Simulation summary

compound  symmetry  system  theory  remark  result
0.25 ML O(hcp)/Ru(0001)-(2×2)  -  surface Ru atom (bonded to O and 9 Ru, and to Cl of the adsorbate; 1.1 Å below the adsorbate-free surface's top heavy atom; one of 3 alike) beside reacted ClF3 (split into Cl (on Ru) and 3 × F (on Ru)), adsorbate coverage of 0.99 per nm²  r²SCAN+rVV10  other products may be lower  bond length Ru-O 2.01 Å; shortest bond length Ru-Ru 2.58 Å; longest bond length Ru-Ru 2.84 Å; bond length Ru-Cl (to the adsorbate) 2.44 Å
wurtzite GaN  P63mc  interstitial W, net spin 0 μB at charge +4 and 1 μB at charge +3, in a metastable form at charge +3  DD-r²SCAN  the carrier changes its orbital on the way; from an extrapolated curve; such barriers missed their lab check, and real ones can be far lower  classical capture barrier from the configuration-coordinate curves (electron capture at charge +4) 0.34 eV
molybdenum hemicarbide (Mo₂C)  Pbcn, #60  nickel hopping between interstitial positions, a < c < b  PBEsol on r²SCAN geometries  not checked against measurements  migration barrier (within the (010) plane) 1.60 eV; migration barrier (in all three dimensions) 1.70 eV; solution energy at the highest saddle (against bulk Ni) 4.71 eV
adsorption of N₂O on Ta-terminated θ-TaN(0001) (bare)  -  coverage 1.12 per nm², reacted: split into N2 (on Ta) and O (on Ta), 1 N-O bond opened  rev-vdW-DF2  the same calculation in r2SCAN+rVV10 missed its lab check; the surface is metastable, as it has a lower form; other products may be lower  reactive adsorption energy from the gas (negative if exothermic) -8.44 eV
CHNH adsorbed on the Mo (110) facet  -  -  rev-vdW-DF2  -  net Bader charge on the adsorbate -1.03 e; work function change on adsorption (one adsorbate per 1.12 nm²) -0.48 eV; highest harmonic wavenumber of the adsorbate 3309 cm-1
bare, unpassivated amorphous InGaZnO₄  -  surface O atom (bonded to Ga, Zn and In, and to Si of the adsorbate; 1.8 Å below the adsorbate-free surface's top heavy atom) beside intact adsorbed SiF4, adsorbate coverage of 0.86 per nm²  HSE06 ΔSCF on r²SCAN+rVV10 geometries  its lab check passed, but had no case like this; one small patch, and a learned potential made the glass  core-level O 1s binding energy (from the vacuum level of the adsorbate-free surface, calibrated to one measured line) 536.95 eV; core-level O 1s binding-energy shift (relative to the substrate's own line) 0.90 eV
gas-phase reaction VOF3 → VOF2 + F  -  -  ωB97M-V//PBE0-D3(BJ)  -  bond dissociation enthalpy at 298 K 463.1 kJ/mol; Gibbs energy of reaction at 298 K and 1 bar 416 kJ/mol; Gibbs energy of reaction at 500 K and 1 bar 385 kJ/mol; Gibbs energy of reaction at 700 K and 1 bar 355 kJ/mol
amorphous HfO₂ with 6.7 OH per 100 Å² of surface  -  reaction O-[C3H7Cl2Si]* + Hf(NMe2)4 → O-Hf(NMe2)3* + [C3H7Cl2Si]NMe2* (Hf(NMe2)4 = tetrakis(dimethylamido)hafnium) at a full inhibitor layer of trichloro(propyl)silane (bound by Si(nPr)Cl3 + H* → SiC3H7Cl2* + HCl; 2.5 per nm²), A = 1.19 nm² per cell  rev-vdW-DF2//r²SCAN+rVV10  not checked against measurements; one patch of a glass that a learned potential made; other bonds change too  reaction energy (from the separated reactants to the adsorbed products) 0.07 eV